Calculated properties

Formula  Case  Method  Remark  Closest La-O separation at the solute atom [Å]  QTAIM charge of the La solute [e]  V_Voronoi of the La solute [Å3]
La substituting for Hf at the (110) twin boundary in monoclinic HfO2  most stable site, charge -1, one solute atom per 1.15 nm²  r²SCAN  no finite-size charge correction  2.28  2.15  12.2